According to r²SCAN+rVV10, cadmium thiochromite thiospinel has a Poisson's ratio (Hill) of 0.338, a polycrystalline longitudinal elastic wave velocity vl of 5.681 km/s, a S-wave velocity of the polycrystalline material of 2.810 km/s and a Debye characteristic temperature from elastic data of 350.6 K. In the lab, CdCr2S4 (Fd-3m) shows a Debye temperature of 415 K (calorimetric, from heat capacity, 172-673 K).

According to rev-vdW-DF2, a (010)-oriented surface of orthorhombic Pt2GeSi (space group No. 26) (thickness t = 12.0 Å) has a surface energy per unit area of 1.9 J m-2.

At the r2SCAN meta-GGA level, a (11-20)-oriented surface of trigonal nickel(II) metaphosphate (space group No. 162) (thickness t = 6.7 Å) (remark: not the ground state) shows a net magnetic moment μ of 0.2 μ_B/atom.

At the DFT-LDA level, a nanosheet of monoclinic WMoS2Se2 (space group No. 8) (N = 2 layers) (remark: doubtful) shows a conduction band minimum below the vacuum level of 4.2 eV.